## Ge, platinum at an interstitial site, charge-neutral
DFT-HSE06 results
remark: from a small supercell, whose images affect the defect strongly; rough, as an atom is too loosely held to be harmonic
Pt–Ge bond-stretching stiffness for each of the 6 Ge atoms closest to Pt: 4.9 eV/Å²